crystal; symmetry; case; functional; remark; result
TaSbO5; Pm; (001) in-plane biaxial strain of -3%; SevenNet-l3i5 (machine-learned potential); doubtful; "strain energy per atom 29.18 meV atom⁻¹; ⟨σ∥⟩ (tension positive) -10.33 GPa"
Ga4TeSeS2; P3m1; (0001) in-plane biaxial strain of -2%; PET-MAD-S 1.6+D3(BJ) (machine-learned potential); -; "strain energy per atom 7.393 meV atom⁻¹; ⟨σ∥⟩ (tension positive) -2.535 GPa"
MoSeTe; -; nanosheet, in-plane uniaxial ε = +0.75%, ⊥ shortest lattice translation; Stillinger-Weber (force field); -; "strain energy per atom 0.530 meV atom⁻¹; uniaxial membrane stress (negative in compression) 0.660 N/m"
Ga6AlP3As4; R3m; [11-20] axis strained uniaxially by +3%; GFN1-xTB (tight binding); -; "strain energy per atom 5.266 meV atom⁻¹; uniaxial tensile stress (negative in compression) 2.397 GPa"
TiNb2TaC4; P2/m; +1.6% (010) biaxial strain, out-of-plane dimension fixed; PET-MAD-S 1.6 (machine-learned potential); -; "strain energy per atom 9.688 meV atom⁻¹; ⟨σ∥⟩ (tension positive) 8.629 GPa"
In3AlO6; R3; (0001) in-plane biaxial strain of -1.6%; DFT (LDA); doubtful; strain energy per atom 7.564 meV atom⁻¹
YLuSe2F2; R-3m; +1.6% (0001) biaxial strain, out-of-plane dimension fixed; MACE-MPA-0 (machine-learned potential); -; "strain energy per atom 5.806 meV atom⁻¹; ⟨σ∥⟩ (tension positive) 2.646 GPa"
Pb2Sn4SSe5; Cm; [001] axis strained uniaxially by -0.5%; DFT (r2SCAN); -; "strain energy per atom 0.098 meV atom⁻¹; uniaxial tensile stress (negative in compression) -0.155 GPa"